a free-standing (110) film of 8 cation layers cut from monoclinic (P21/c) Hf0.5Zr0.5O2, Hf and Zr in alternate planes, with 4 H2O taken up on each face per 38 Å² cell
functional: r²SCAN+rVV10
remark: not checked against measurements
energy relative to the bulk monoclinic (P21/c) phase and free H2O at 0 K: -192.6 meV per cation
energy of the crystal that it was cut from relative to the bulk monoclinic (P21/c) phase: 0.4 meV per cation

free-standing ZrO2 slab (parent phase: non-polar orthorhombic Pbcn, orientation: (111), cation layers: 5), Miller indices referred to a 5.0 × 5.6 × 5.2 Å cell, 4 H2O adsorbed per 48 Å² surface cell on each side
functional: r²SCAN+rVV10
remark: not checked against measurements; the Pbcn crystal isn't quite a minimum
energy relative to the bulk monoclinic (P21/c) phase and free H2O at 0 K: 52.0 meV per cation

free-standing HfO2 slab (parent phase: non-polar orthorhombic Pbcn, orientation: (111), cation layers: 5), Miller indices referred to a 4.9 × 5.7 × 5.2 Å cell, 2 H2O adsorbed per 48 Å² surface cell on each side
functional: r²SCAN+rVV10
remark: not checked against measurements
energy relative to the bulk monoclinic (P21/c) phase and free H2O at 0 K: 230.2 meV per cation
energy of the crystal that it was cut from relative to the bulk monoclinic (P21/c) phase: 120.4 meV per cation